Calculated properties

When an interstitial H atom near the interface of a HfO2 layer on Ge(001) (depth 7.0 Å in Ge at interface 1 (top (001) Ge face against HfO2), bonded to 2 Ge in charge state +1 and to 1 Ge in charge state -1) is calculated with HISS (remark: one site in one model; shallow levels aren't counted), the energetically favored charge state with EF at the VBM of germanium is 1 e and the defect charge state with the Fermi level at the Ge conduction band edge is -1 e.

We ran TASK on oxygen vacancy (V_O) in the vicinity of the GeO2/Ge(001) interface (interface 1, depth 2.7 Å into a-GeO2, 2 germanium neighbors) (remark: one site in one model; shallow levels aren't counted; includes a wider rearrangement of the stack; its rebonding leaves an atom further out short of a bond) and found that its energetically favored charge state with EF at the VBM of germanium is 0.00 e and its defect charge state with the Fermi level at the Ge conduction band edge is -2 e.